r2SCAN + one-dimensional multiphonon theory with HSE06 coupling gives the complex formed by the C self-interstitial and the C self-interstitial in 4H-SiC (net spin 1 μB at charge +1 and 0 μB at charge 0) (remark: other routes probably dominate; such values missed their lab check badly, and real capture can be far faster) a direct non-radiative multiphonon capture cross-section for electrons at room temperature, defect initially in charge state +1 of 2e-21 cm².